First-principles data

formula, symmetry, experiment, functional, shear modulus [GPa], Young's modulus [GPa]
YRuBeB, Pna21, -, r²SCAN, 95, 237
CuZnAuSiTe4, I-4, -, r²SCAN, 23, 61
Ba3Ru2O10, P3, -, r²SCAN, 16, 41
Ta2N, P-31m, "Ta2N (P63/mmc): Young's modulus 350 GPa (as-sputtered, less dense than annealed film, on sapphire, nanoindentation)", r²SCAN, 163, 415
Ta4CN3, P-3m1, -, PBEsol, 222, 551
NaCaLa(O2)F4, Cm, -, PBEsol, 20, 53
AgPbO2, R-3m, -, r²SCAN, 17, 48
Hg2SiSe4, I-42m, -, r²SCAN+rVV10, 13, 36
TiTaTe4, P2/m, -, r²SCAN+D4, 21, 50
KCaCrO4F, P21/c, -, r²SCAN, 14, 38
BaIn2P2, R-3m, -, r²SCAN+rVV10, 34, 86
MgGaTeIBr, R3m, -, r²SCAN+rVV10, 13, 33
Ge2SbAsSe2, P3m1, -, r²SCAN+rVV10, 24, 60
Ge2Si5As, P-3m1, -, r²SCAN+D4, 44, 105
Pb2CuGaO4, P21/c, -, r²SCAN+U, 22, 57
Ca5Ga6O14, Cmc21, -, r²SCAN, 41, 109
Fe8Co3Cu, P4/mmm, -, r²SCAN, 90, 233
LiFe2CrV2O8, P43212, -, r²SCAN+U, 73, 193
SnGeSe2, R3m, -, r²SCAN+rVV10, 19, 47
ScSbO4, Pnc2, -, r²SCAN, 87, 226
Mg2InSbTe2, P3m1, -, r²SCAN+rVV10, 16, 42
Sc3MgNbP5, P63mc, -, r²SCAN, 53, 135
Ni4Be8Si, I4/m, -, r²SCAN, 113, 279
ThMo2O6, Pnma, -, r²SCAN+U, 80, 210